[DFT (r2SCAN)] underdense amorphous InGaZnO₄ of density 4.75 g/cm³, O atom (bonded to 1 In and 2 Ga; 2.98 Å from the defect) at an O vacancy holding one H (charge +1; as H on metal; the missing O was bonded to 1 Ga and 2 Zn; nearest metals Ga at 1.8 Å, Zn at 2.1 Å, Zn at 2.8 Å, In at 3.1 Å and Ga at 3.7 Å) (remark: not checked against measurements; a learned potential made the glass; without the cell's charged background, about 0.2 eV higher per unit of positive charge; with the core hole its sign may differ): initial-state O 1s binding-energy shift (relative to its element's mean in the defect-free film) = 0.39 eV, initial-state O 1s binding-energy shift (relative to the same atom without the defect) = 0.25 eV